First-principles data

theta-Al2O3 in C2/m, vacancy of Al next to interstitial H, charge +1, spin 3/2, on the Al site with 4 O at a mean 1.77 Å, about Cs symmetry, nucleus: Al with 6 O at 1.84 to 1.96 Å, part of the defect, 3.49 Å from the atom with the most spin | hybrid DFT (HSE06) | quadrupole coupling eQVzz/h of ²⁷Al -6.86 MHz | field-gradient asymmetry η 0.44 | net spin on the atom (in its Voronoi cell) -0.020 electrons | net s spin on the atom (in its PAW sphere) -0.007 electrons | net p spin on the atom (in its PAW sphere) -0.011 electrons | net d spin on the atom (in its PAW sphere) -0.003 electrons
w-aluminum nitride, substitutional boron impurity at the aluminum site neighboring a substitutional boron impurity at the aluminum site, charge +1, spin 1/2, about C1 symmetry, nucleus: Al with 4 N at 1.85 to 1.96 Å, 1.96 Å from the atom with the most spin | r2SCAN on HSE06 geometries | quadrupole coupling eQVzz/h of ²⁷Al 6.50 MHz | net spin on the atom (in its Voronoi cell) -0.001 electrons